{"formula": "Co1 Mg1 O2", "sg": "R3m", "xc": "rigid-ion Morse (force field)", "remark": "not the ground state", "volume [Å³/atom]": 12}